Calculated properties

Crystal & Space group & System & Method & Remark & Result & measured \\
\hline
monoclinic Ga2 In2 Se1 Te5 & Cm, No. 8 & - & PET-OMat-S+D3(BJ) (machine-learned potential) & - & mean atomic volume 30.5 Å³ per atom & - \\
tetragonal Ag3 La4 Zn1 & P4/mmm, No. 123 & at a pressure of 2 GPa & hybrid DFT (HSE06) & without LO-TO splitting & highest Γ-point phonon frequency 126 cm⁻¹ & - \\
rhombohedral Ga1 In3 Mg2 O8 & R$\bar{3}$m, No. 166 & biaxially strained by -3.6% in the (11$\bar{2}$0) plane, cell otherwise fixed & DFT (r2SCAN) & - & total (electronic + ionic) dielectric constant 8.4 & - \\
rhombohedral Ca1 Ir1 La2 & R3m, No. 160 & at a pressure of 6 GPa & SOGGA & - & mean density of states in a window of roughly ±0.2 eV centred on E$_F$ 1.125 states/eV per atom; mean carrier speed at the Fermi energy 2.618 10⁵ m/s & - \\
monoclinic Cd1 O16 W4 Zn3 & P2, No. 3 & - & CAM-B3LYP & - & calculated E$_{gap}$ 7.48 eV & - \\
tetragonal Ag8 Al1 & I4/mmm, No. 139 & (110) plane strained biaxially by +1.5% & DFT (r2SCAN) & - & calculated E$_{gap}$ 0.00 eV & - \\
wurtzite BeO & P63mc & +4.5% shear strain between [1-100] and [11-20] & PET-MAD-S 1.6 (machine-learned potential) & - & energy difference ΔE with respect to the unstrained lattice 7.050 meV/atom; τ$_{shear}$ 7.343 GPa & - \\
LaZr2Ir2 & I4/mmm & on the lattice of LaTa2Ir2 & DFT (r2SCAN) & - & ρ$_{0λ}$ along c 19.83 10⁻¹⁶ Ω m² & - \\
rhombohedral Sn1 Te1 & R$\bar{3}$m, No. 166 & biaxially strained by +1.5% in the (0001) plane, cell otherwise fixed & rVV10 & without LO-TO splitting & highest Γ-point phonon frequency 151 cm⁻¹ & - \\
orthorhombic Cu1 Ir1 Ti1 & Cmcm, No. 63 & constrained to the ZrIrCu lattice & DFT (r2SCAN) & without LO-TO splitting & highest Γ-point phonon frequency 223 cm⁻¹ & - \\
rhombohedral Al2 In3 P4 Sb1 & R3m, No. 160 & - & DFT (PBEsol) & - & compression modulus 67 GPa & - \\
rhombohedral ordered Mg$_{0.4}$Zn$_{0.6}$S & R3m, No. 160 & +1.12% shear deformation between [1$\bar{1}$00] and [11$\bar{2}$0] & r²SCAN+D3(BJ) & - & calculated direct band gap 2.982 eV & - \\
orthorhombic ordered PbGe$_{0.5}$Sn$_{0.5}$ & Pmm2, No. 25 & - & hybrid DFT (HSE06) & without LO-TO splitting & highest Γ-point phonon frequency 197 cm⁻¹ & - \\
hcp Mg & P63/mmc & -1.2% uniaxial strain along [11-20] & DFT (PBEsol) & - & EPC constant λ 0.239; conduction-electron mean free path at 300 K 26.26 nm & unstrained Mg (hcp, P63/mmc): electron–phonon coupling constant 0.29 (tunnelling, proximity tunnel effect) \\
Zn2STe & P3m1 & - & DFT (PBEsol) & - & mean atomic volume 23.4 Å³ per atom & - \\
Ta3W & Pm-3n & - & TM & - & calculated E$_{gap}$ 0.00 eV & - \\
triclinic Bi1 Br4 Cl2 In1 Rb2 & P1, No. 1 & - & rVV10 & doubtful: it includes the strain energy of another functional's geometry & formation enthalpy -1.46 eV atom⁻¹ & - \\
orthorhombic K2 Li1 Na1 S4 Zn2 & C222, No. 21 & - & DFT (r2SCAN) & without LO-TO splitting & highest Γ-point phonon frequency 447 cm⁻¹ & - \\
tetragonal Ba3 S7 Ti2 & I4/mmm, No. 139 & at a pressure of 0.5 GPa & HISS & doubtful & calculated direct band gap 1.142 eV & - \\
CoInSn4 & P4/mmm & on the lattice of CoAuSn4 & PBEsol+DMFT & - & highest long-lived on-site d-electron moment in the paramagnetic (PM) phase 0.143 μ_B; maximum equal-time d-shell moment 1.350 μ_B; m*/m$_{band}$ 1.143 & - \\
monoclinic Al4 As1 N1 P2 & Pm, No. 6 & - & DFT (r2SCAN) & - & nearest-neighbor distance averaged over Al atoms 2.068 Å & - \\
monoclinic Be1 Cd3 Se1 Te3 & Cm, No. 8 & - & r²SCAN+SOC & - & directionally averaged hole effective mass (harmonic mean) 0.256 m0 & - \\
tetragonal Nb4 Ta3 Ti1 & P4/mmm, No. 123 & - & HISS & - & mean atomic volume 17.9 Å³ per atom & - \\
trigonal Ca2 S3 Sr1 & P$\bar{3}$m1, No. 164 & - & DFT (PBEsol) & - & mean atomic volume 23.8 Å³ per atom & - \\